Computed values

When Bi12HfO20 (space group I23) (+1.2% biaxial strain in the (001) plane) is calculated with PBEsol, the average electron effective mass is 0.51 m_e.
We ran r2SCAN on Sb2O3 (space group P6_3mc) and found that its average electron effective mass is 0.45 m_e.
We ran r2SCAN on CsVCl6 (space group C2/m) (remark: doubtful) and found that its average electron effective mass is 2.53 m_e.
When ScGeNO2 (space group I2_12_12_1) (cell parameters taken from ScHfNO2) is calculated with HSE06, the average electron effective mass is 0.42 m_e.